At the GGA-PBEsol level, Ag transport along the Σ11 (113)/[1-10] symmetric tilt grain boundary in face-centred cubic Ir (remark: the same calculation in r2SCAN missed its lab check) shows an energy barrier for migration along [1-10] of the pair formed by Ag on an Ir site and an Ir vacancy of 1.75 eV and an energy barrier for migration along [33-2] of the pair formed by Ag on an Ir site and an Ir vacancy of 2.82 eV.